Computed values

optPBE-vdW gives a freestanding sheet of ZrHf4Se10 a conduction band minimum below the vacuum level of 5.1 eV.

vdW-DF3-opt2 predicts that a freestanding sheet of GaB3N2P2 (remark: doubtful) has a conduction band minimum below the vacuum level of 3.7 eV.

HSE06@PBE gives a sheet of BiOF a conduction band minimum below the vacuum level of 2.8 eV.

DFT-HSE06 gives a freestanding sheet of Mo2S2SeTe (+0.8% biaxial strain in its plane) (remark: doubtful) a conduction band minimum below the vacuum level of 4.3 eV.

DFT-HSE06 predicts that a sheet of Pb2SeTe (remark: doubtful) has a conduction band minimum below the vacuum level of 3.2 eV.

MGGAC predicts that a sheet of USbAsO6 (remark: doubtful) has a conduction band minimum below the vacuum level of 4.8 eV.

DFT-PBEsol predicts that a freestanding sheet of MoWS3Se (+1% uniaxial strain in its plane, at right angles to a shortest lattice vector) (remark: doubtful) has a conduction band minimum below the vacuum level of 4.2 eV.

PBEsol+D3 predicts that a freestanding sheet of antimony trisulfide (Sb2S3) has a conduction band minimum below the vacuum level of 4.3 eV.

HSE06@PBE gives a sheet of Sb2SeS2 (+1.5% biaxial strain in its plane) a conduction band minimum below the vacuum level of 4.1 eV.

DFT-HSE06 gives a freestanding sheet of As5P (remark: doubtful) a conduction band minimum below the vacuum level of 3.6 eV.

DFT-r2SCAN gives a sheet of CdBr2 (-1% uniaxial strain in its plane, at right angles to a shortest lattice vector) a conduction band minimum below the vacuum level of 3.7 eV.

DFT (LDA) gives a freestanding sheet of Pb2SSe (+0.8% biaxial strain in its plane) (remark: doubtful) a conduction band minimum below the vacuum level of 3.3 eV.